Computed values

Task: estimate the r2SCAN+rVV10 result for orthorhombic Sn7TiO16 in Pmmm.
Answer: bulk modulus K 216 GPa

Task: estimate the r2SCAN meta-GGA result for trigonal HfNdSbO6 in P312 (remark: 4f moments left out).
Answer: net magnetic moment μ 0.00 μB per atom

Task: estimate the HSE06 hybrid DFT result for tetragonal Ga2Ca3O6 in I4/mmm.
Answer: enthalpy of formation -2.50 eV atom⁻¹

Q: What does r2SCAN meta-GGA give for tetragonal Sn3AgCs in I4mm?
A: The ρ is 6.43 g/cm^3, the signed distance to the hull of all other phases (positive above) is 73 meV/atom, the cohesive energy E_c is 2.81 eV atom⁻¹ and the density of states at the Fermi level is 0.46 per eV per atom.